First-principles data

the gas-phase protolysis WOCl4 + HI → WOCl3I + HCl
functional: ωB97M-V//ωB97X-D3(BJ)
Eckart tunneling factor at the highest transition state (100 °C): 1.1
Eckart tunneling factor at the highest transition state (200 °C): 1.1
Eckart tunneling factor at the highest transition state (300 °C): 1.1
Eckart tunneling factor at the highest transition state (400 °C): 1

homogeneous gas reaction in which RhCl(CO)₂ oxidatively adds CH₃CH₂I to afford Rh(C₂H₅)ClI(CO)₂
functional: ωB97M-V//ωB97X-D3(BJ)
Eckart tunneling factor at the highest transition state (100 °C): 1.1
Eckart tunneling factor at the highest transition state (200 °C): 1
Eckart tunneling factor at the highest transition state (300 °C): 1
Eckart tunneling factor at the highest transition state (400 °C): 1

gas-phase ligand exchange Ru(C2H5)Cp(CO)2 + AlCl3 → RuCpCl(CO)2 + Al(C2H5)Cl2
functional: ωB97M-V//ωB97X-D3(BJ)
Eckart tunneling factor at the highest transition state (100 °C): 1
Eckart tunneling factor at the highest transition state (200 °C): 1
Eckart tunneling factor at the highest transition state (300 °C): 1
Eckart tunneling factor at the highest transition state (400 °C): 1

homogeneous gas reaction in which RhCl(CO)₂ oxidatively adds H₂ to afford RhH₂Cl(CO)₂
functional: ωB97M-V//ωB97X-D3(BJ)
Eckart tunneling factor at the highest transition state (100 °C): 1
Eckart tunneling factor at the highest transition state (200 °C): 1
Eckart tunneling factor at the highest transition state (300 °C): 1
Eckart tunneling factor at the highest transition state (400 °C): 1

homogeneous gas reaction in which Pt(CH₃)₂(CO) oxidatively adds HCl to afford PtH(CH₃)₂Cl(CO)
functional: ωB97M-V//ωB97X-D3(BJ)
Eckart tunneling factor at the highest transition state (100 °C): 1.1
Eckart tunneling factor at the highest transition state (200 °C): 1.1
Eckart tunneling factor at the highest transition state (300 °C): 1
Eckart tunneling factor at the highest transition state (400 °C): 1

gas-phase ligand exchange SiH2Cl2 + Al(N(CH3)2)3 → SiHCl2N(CH3)2 + AlH(N(CH3)2)2
functional: ωB97M-V//ωB97X-D3(BJ)
Eckart tunneling factor at the highest transition state (100 °C): 1
Eckart tunneling factor at the highest transition state (200 °C): 1
Eckart tunneling factor at the highest transition state (300 °C): 1
Eckart tunneling factor at the highest transition state (400 °C): 1

gas-phase reaction TiF₄ + HI → TiF₃I + HF
functional: ωB97M-V//ωB97X-D3(BJ)
Eckart tunneling factor at the highest transition state (100 °C): 1.4
Eckart tunneling factor at the highest transition state (200 °C): 1.3
Eckart tunneling factor at the highest transition state (300 °C): 1.2
Eckart tunneling factor at the highest transition state (400 °C): 1.1

gas-phase protolysis Ir(C2H4)2Cp + HI → Ir(C2H4)2I + CpH
functional: ωB97M-V//ωB97X-D3(BJ)
Eckart tunneling factor at the highest transition state (100 °C): 1
Eckart tunneling factor at the highest transition state (200 °C): 1
Eckart tunneling factor at the highest transition state (300 °C): 1
Eckart tunneling factor at the highest transition state (400 °C): 1

gas-phase reaction Ir(CH₂CHCH₂)(CO)₃ + HI → IrI(CO)₃ + CH₃CHCH₂
functional: ωB97M-V//ωB97X-D3(BJ)
Eckart tunneling factor at the highest transition state (100 °C): 1
Eckart tunneling factor at the highest transition state (200 °C): 1
Eckart tunneling factor at the highest transition state (300 °C): 1
Eckart tunneling factor at the highest transition state (400 °C): 1

gas-phase formation of Pt(SiH₃)Cl(CO)₂ and SiH₃Cl from PtCl₂(CO)₂ and Si₂H₆ by silylation
functional: ωB97M-V//ωB97X-D3(BJ)
Eckart tunneling factor at the highest transition state (100 °C): 1
Eckart tunneling factor at the highest transition state (200 °C): 1
Eckart tunneling factor at the highest transition state (300 °C): 1
Eckart tunneling factor at the highest transition state (400 °C): 1

gas-phase ligand exchange Pt(MeCp)(CH3)3 + SiH3N(CH3)2 → Pt(N(CH3)2)(MeCp)(CH3)2 + SiH3CH3
functional: ωB97M-V//ωB97X-D3(BJ)
Eckart tunneling factor at the highest transition state (100 °C): 1
Eckart tunneling factor at the highest transition state (200 °C): 1
Eckart tunneling factor at the highest transition state (300 °C): 1
Eckart tunneling factor at the highest transition state (400 °C): 1

gas-phase reaction HfCpCl3 + SiH(NH2)3 → HfHCl3 + Si(NH2)3(cyclo[CHCHCHCHCH]), second reactant: a molecular model of a hydride on nitride; surface modeled: silicon nitride
functional: ωB97M-V//ωB97X-D3(BJ)
remark: another of the model's groups binds in the highest saddle, which may lie too low
Eckart tunneling factor at the highest transition state (100 °C): 1
Eckart tunneling factor at the highest transition state (200 °C): 1
Eckart tunneling factor at the highest transition state (300 °C): 1
Eckart tunneling factor at the highest transition state (400 °C): 1

the gas-phase reaction Si(CH3)3(OCH3) + Si(NH2)(OSiH3)3 → Si(CH3)3(NHSi(OSiH3)3) + CH3OH, second reactant: a molecular model of an amino group on oxide; surface modeled: silicon oxynitride
functional: ωB97M-V//ωB97X-D3(BJ)
Eckart tunneling factor at the highest transition state (100 °C): 1
Eckart tunneling factor at the highest transition state (200 °C): 1
Eckart tunneling factor at the highest transition state (300 °C): 1
Eckart tunneling factor at the highest transition state (400 °C): 1

the gas-phase protolysis WF6 + H2O2 → W(OOH)F5 + HF
functional: ωB97M-V//ωB97X-D3(BJ)
Eckart tunneling factor at the highest transition state (100 °C): 1
Eckart tunneling factor at the highest transition state (200 °C): 1
Eckart tunneling factor at the highest transition state (300 °C): 1
Eckart tunneling factor at the highest transition state (400 °C): 1

the gas-phase ligand exchange SiH2I2 + BH3 → SiH3I + BH2I
functional: ωB97M-V//ωB97X-D3(BJ)
Eckart tunneling factor at the highest transition state (100 °C): 1
Eckart tunneling factor at the highest transition state (200 °C): 1
Eckart tunneling factor at the highest transition state (300 °C): 1
Eckart tunneling factor at the highest transition state (400 °C): 1

gas-phase protolysis Ir(acac)(cod) + N2H4 → Ir(NH2NH)(cod) + Hacac, Hacac: acetylacetone (enol), acac: acetylacetonate, cod: 1,5-cyclooctadiene
functional: ωB97M-V//ωB97X-D3(BJ)
Eckart tunneling factor at the highest transition state (100 °C): 1
Eckart tunneling factor at the highest transition state (200 °C): 1
Eckart tunneling factor at the highest transition state (300 °C): 1
Eckart tunneling factor at the highest transition state (400 °C): 1

gas-phase formation of SiH₃SiCl₃ and H₂ from SiHCl₃ and SiH₄ by silylation
functional: ωB97M-V//ωB97X-D3(BJ)
Eckart tunneling factor at the highest transition state (100 °C): 6
Eckart tunneling factor at the highest transition state (200 °C): 2.6
Eckart tunneling factor at the highest transition state (300 °C): 1.8
Eckart tunneling factor at the highest transition state (400 °C): 1.5

the gas-phase protolysis Al(CH3)3 + HN(CH3)2 → Al(N(CH3)2)(CH3)2 + CH4
functional: ωB97M-V//ωB97X-D3(BJ)
Eckart tunneling factor at the highest transition state (100 °C): 2.8
Eckart tunneling factor at the highest transition state (200 °C): 2
Eckart tunneling factor at the highest transition state (300 °C): 1.6
Eckart tunneling factor at the highest transition state (400 °C): 1.4

vapor-phase ligand metathesis of ZrF₄ with SiH₂Cl₂ giving ZrClF₃ and SiH₂ClF
functional: ωB97M-V//ωB97X-D3(BJ)
Eckart tunneling factor at the highest transition state (100 °C): 1
Eckart tunneling factor at the highest transition state (200 °C): 1
Eckart tunneling factor at the highest transition state (300 °C): 1
Eckart tunneling factor at the highest transition state (400 °C): 1

vapor-phase ligand metathesis of SiCl₄ with SiH(CH₃)₃ giving SiHCl₃ and SiCl(CH₃)₃
functional: ωB97M-V//ωB97X-D3(BJ)
Eckart tunneling factor at the highest transition state (100 °C): 1
Eckart tunneling factor at the highest transition state (200 °C): 1
Eckart tunneling factor at the highest transition state (300 °C): 1
Eckart tunneling factor at the highest transition state (400 °C): 1

the gas-phase abstraction NbF5 + SiH3 → NbF4 + SiH3F
functional: ωB97M-V//ωB97X-D3(BJ)
Eckart tunneling factor at the highest transition state (100 °C): 1
Eckart tunneling factor at the highest transition state (200 °C): 1
Eckart tunneling factor at the highest transition state (300 °C): 1
Eckart tunneling factor at the highest transition state (400 °C): 1

homogeneous gas reaction in which Rh(CH₂CHCH₂)(CO) oxidatively adds NH₃ to afford RhH(CH₂CHCH₂)(NH₂)(CO)
functional: ωB97M-V//ωB97X-D3(BJ)
Eckart tunneling factor at the highest transition state (100 °C): 1.6
Eckart tunneling factor at the highest transition state (200 °C): 1.4
Eckart tunneling factor at the highest transition state (300 °C): 1.2
Eckart tunneling factor at the highest transition state (400 °C): 1.2

gas-phase reaction TiCl4 + cyclo[CH2SiH2CH2SiH2] → Ti(CH2SiH2CH2SiH2Cl)Cl3, second reactant: a molecular model of a carbosilane ring of two Si; surface modeled: a low-k organosilicate
functional: ωB97M-V//ωB97X-D3(BJ)
remark: another of the model's groups binds in the highest saddle, which may lie too low
Eckart tunneling factor at the highest transition state (100 °C): 1
Eckart tunneling factor at the highest transition state (200 °C): 1
Eckart tunneling factor at the highest transition state (300 °C): 1
Eckart tunneling factor at the highest transition state (400 °C): 1

gas-phase reaction RuCp2 + SiF(OSiH3)3 → RuCpF + Si(OSiH3)3(cyclo[CHCHCHCHCH]), second reactant: a molecular model of a fluoride; surface modeled: silica
functional: ωB97M-V//ωB97X-D3(BJ)
Eckart tunneling factor at the highest transition state (100 °C): 1
Eckart tunneling factor at the highest transition state (200 °C): 1
Eckart tunneling factor at the highest transition state (300 °C): 1
Eckart tunneling factor at the highest transition state (400 °C): 1